Simulation summary

trigonal Li<sub>3</sub>MgHg<sub>2</sub> [P-3m1] | r2SCAN | product of resistivity and electron mean free path along the least favourable axis 16.8 ×10⁻¹⁶ Ω m²
rhombohedral LaScAl<sub>4</sub> [R-3m] | r2SCAN | volume-normalised absorption cross-section of a small spherical particle in water over 400–700 nm 12 μm²/μm³ | volume-normalised absorption cross-section of a small spherical particle in water over 700–1350 nm 3.8 μm²/μm³